First-principles data

Compound; Space group; System; Theory; Remark; Result
second transition state in the aqueous cleavage of the Si-H bond of SiH(CH3)2-H (a cluster model of hydrogen-rich SiC or SiCO) by OH⁻; -; "3 further explicit waters, etchant at 1 mol/L, associative path; at this point: Si-H breaks"; ωB97M-V/SMD//B3LYP-D4; -; "WBI of the Si–H bond to the leaving group 0.22; net atomic charge of the silicon centre from intrinsic atomic orbitals 1.31 e; leaving-hydrogen IAO charge -0.47 e"
w-AlN; -; Ca_Al-Zn_Al associate, charge +1, spin 3/2, about Cs symmetry, nucleus: Al with 4 N at 1.86 to 1.90 Å, 1.9 Å from the atom with the most spin, mean of 2 alike, the higher in isotropic coupling's size of 2 such; HSE06; "a state with opposed spins is lower; the ground state is unsure; the isotropic part lacks core polarization"; "²⁷Al isotropic hyperfine coupling constant -9.35 MHz; ²⁷Al anisotropic hyperfine constant b (A∥ = a + 2b) 0.30 MHz"
Zn/Hf co-substituted AlN in the layered hexagonal phase, kept flat, with cation-site fractions of 16.7% and 16.7%, respectively; -; pinned to the wurtzite polymorph's (0001) surface mesh, biaxial in-plane strain of -3%, cation disorder from a single Al32Zn8Hf8N48 SQS; LDA; not checked against measurements; energy difference from the wurtzite film, E − E_film(wurtzite) 503.3 meV per formula unit
wz-Zn0.67Mg0.33O with In and compensating vacancies on 12.5% and 6.25% of the cation lattice sites, respectively; -; stress-free, single Zn23Mg16In6O48 special quasirandom structure, lowest-barrier path found without constraints for polarization reversal in 48 formula units; r2SCAN+rVV10; "not checked against measurements; the path passes a structure below both polar states"; switching barrier Eb 2.2 meV per formula unit
the reaction SiHCl3* → SiHCl2* + Cl* on Si-terminated PtSi(011) (axes b < a < c) precovered with 3.8 CH3 per nm²; -; 1.58 nm² cell; rev-vdW-DF2; not checked against measurements; reaction energy E_rxn, non-interacting separate adsorbates -1.40 eV
α-cristobalite SiO2(101) surface with a single-silanol density of 4.9 nm⁻²; -; "reaction O-Co(C5H5)* + HCOOH → O-Co(O2CH)* + CpH (co-reactant's ligand exchange; following O-H* + CoCp2 → O-Co(C5H5)* + CpH; the grafted Co is bonded to one O and one OH of the surface), slab model with a 1.63 nm² lateral cell"; rev-vdW-DF2//r2SCAN+rVV10; "not checked against measurements; its electronic state is in doubt; the reference surface isn't in its lowest form"; "precursor-state adsorption energy before reaction (negative = bound) -1.03 eV; reaction energy after desorption of the gaseous product, relative to the separated reactants 0.55 eV; energy of reaction from isolated reactants to isolated products, at the best site identified 0.43 eV; energy of the adsorbed products relative to the separated reactants, before desorption -0.03 eV"
reaction Ru(cod)(CO)3* → Ru(CO)3* + cod* on Ru(0001) precovered with 1.3 cod per nm²; -; 1.59 nm² cell, cod: 1,5-cyclooctadiene; harmonic transition-state theory on optB88-vdW//rev-vdW-DF2; "the same calculation in rev-vdW-DF2 missed its lab check on clean surfaces' barriers; an adsorbed state may be short-lived; only an estimate, as no saddle converged; may be too fast, as any rise to the separated fragments isn't counted"; "log10(k1/s⁻¹), forward step, T = 200 °C -13.6; log10(k1/s⁻¹), forward step, T = 300 °C -8.4; log10(k1/s⁻¹), forward step, T = 400 °C -4.7"
Ta2O5 glass; -; one Ne atom, static geometry at the minimum-energy site of one simulation cell, centre 3.07 Å from the closest atom of the guest-free glass, closest contact Ne···O = 3.07 Å; r2SCAN+rVV10; a learned potential made the glass; "highest harmonic normal-mode frequency of the gas species with the glass network fixed 50 cm-1; 2nd highest harmonic frequency of the guest (host atoms fixed) 50 cm-1; guest harm. vib. freq. (3rd highest, glass fixed) 30 cm-1"
LaAlO3 glass; -; reaction Al-O + H2 → Al-H + H-O of one molecule with one Al-O bond, one representative site: d(Al–O) = 1.81 Å, attacked Al neighbors 5 O, leaving O neighbors 2 Al + 1 La, ∠Al–O–X = 114°, 125° from this bond; transition-state theory on r2SCAN+rVV10; "not checked against measurements; a learned potential made the glass; other bonds change too; may be several orders of magnitude too high; the search is unsure in glasses with a metal; the attacked bond doesn't fully break; no tunnelling or back reaction"; log10 of the rate in s⁻¹, normalized per bond, at the equilibrium gas loading for 1 bar and 25 °C -36.4
surface reaction CH2C(CH2)NCCH2_ads → CH2CNCCH2_ads + CH2_ads at the Co/Si-terminated (110) surface of CoSi2; -; -; rev-vdW-DF2; this method missed its lab check; activation energy from the adsorbed reactant 1.37 eV
cubic GaP; -; Hf_Ga defect, net magnetization 1 μB (q = 0), 2 μB (q = -1); HISS; such values missed their lab check; FWHM at 0 K of the luminescence from hole capture by a centre of charge -1 0.11 eV
CH2-bridged OSG (SiCOH) with CH2 at 25% of the bridging sites (modeled as Si32C16O48H32); -; reaction Si-C + CH3OH → Si-OCH3 + H-C of one molecule with one Si-C bond, single Si–C bond (1.86 Å) selected for a low-lying transition state, with the Si under attack coordinated by 3 O + 1 C and the leaving C coordinated by 2 H + 2 Si, angles to the bond 110°, 110° and 112°, bare site before the molecule approaches; r2SCAN+rVV10; the glass is a bond-switching model; "QTAIM charge of the attacked Si center 3.14 e; q_Bader(leaving C) -1.50 e"
amorphous mixed oxide of indium, gallium and zinc in the atomic proportions 4:1:1; -; "O atom (bonded to 2 In and 1 Ga; to 3 In and 1 Ga without the defect; 3.48 Å from the defect) at an O vacancy holding one H (charge -1; as H on metal; the missing O was bonded to 4 In; nearest metals In at 1.8 Å, In at 2.1 Å, In at 2.5 Å, In at 2.5 Å and Ga at 3.4 Å)"; HSE06 on r2SCAN geometries; "such values missed their lab check; a learned potential made the glass; it may ionize in a larger cell; metals trap two of the electrons, and in HSE06 such forms are almost never as stable as charge +1"; ¹⁷O NMR quadrupolar coupling parameter C_Q 4.05 MHz
product-complex minimum on the gas-phase potential energy surface for the protolysis RuHF4 + H2 → RuH2F3 + HF; -; multiplicity = 4; PBE0-D3(BJ)//ωB97X-D3(BJ) (ωB97X-V for some structures); not checked against measurements; enthalpy relative to the separated reactants at 298 K 85.3 kJ/mol
pristine Pt(111); -; "C atom (in CO; bonded to O, and to Pt of the surface) of reacted Mo(CO)6 (split into C5MoO5 (on Pt) and CO (on Pt)), surface coverage 0.94 nm⁻²"; PBEsol ΔSCF on r2SCAN+rVV10 geometries; "its lab check passed, but had no case like this; other products may be lower"; binding energy of the C 1s photoemission line (zero at the Fermi level, calibrated using one measured line) 286.63 eV
ZrSi2; Cmcm; Rh migration by the interstitial mechanism, axes c < a < b; r2SCAN; not checked against measurements; "Em along [100] 3.19 eV; migration barrier within the (010) plane 3.22 eV; Em (3D), upper bound 5.60 eV; formation energy of the highest transition state for Rh migration, referenced to bulk Rh 1.77 eV"